{"formula": "CoAl2Si2", "sg": "C2/m", "case": "(010) surface, 3.7 Å film", "xc": "HSE", "remark": "doubtful: it includes the strain energy of another functional's geometry", "specific surface energy [J/m2]": 1.58}